DFT results

Crystal, System, Method, Length of the As-Cl bond before it breaks [Å]
otherwise clean InAs(111)B-2×2, "reaction Cl* → Cl(g) (desorption of a radical) at a surface As adatom, adjacent to a bare arsenic site, in-plane cell area 1.92 nm²", r2SCAN+rVV10, 2.24